Calculated properties

formula  system  method  remark  Mg 2p3/2 core-level shift with respect to the substrate line [eV]  initial-state component of the Mg 2p3/2 binding energy shift with respect to the substrate line [eV]  core-hole screening contribution to the Mg 2p3/2 BE shift relative to the substrate signal [eV]
pristine MgO(100)  surface Mg atom (bonded to 3 O, and to F of the adsorbate; 0.6 Å above the adsorbate-free surface's top heavy atom) beside reacted F2 (split into 2 × F (on Mg)), coverage 0.71 per nm²  r2SCAN ΔSCF on r2SCAN+rVV10 geometries  its lab check passed, but had no case like this; other products may be lower  1.23  0.74  0.49